Simulation summary

## rhombohedral Co₂VSi₃(11-20) surface (space group R3m), thickness t = 5.6 Å
r2SCAN results
work function Φ: 4.65 eV